Calculated properties

formula, symmetry, system, method, remark, result
GaYH6, R-3m, -, HSE06, -, density of states within about 0.2 eV of the Fermi level 0.047 states/eV per atom
SnMgAgNaS4, I-4, -, MACE-MPA-0 (machine-learned potential), -, bulk modulus 40 GPa
La3SbBiAs, C2/c, at 1 GPa, HSE06, -, theoretical band gap 0.00 eV
LiIn4I5, R-3m, -, optB88-vdW, doubtful: it includes the strain energy of another functional's geometry, formation energy -0.90 eV per atom